DFT results

formula & symmetry & method & remark & mixing enthalpy with respect to Cc SbNO and Cc AsNO [meV per atom] \\
\hline
Sb3AsN4O4 & P1 & r2SCAN+D4 & doubtful: it includes the strain energy of another functional's geometry & -0.912 \\
SbAs3N4O4 & No. 1 & r2SCAN+D4 & doubtful: it includes the strain energy of another functional's geometry & 1.142 \\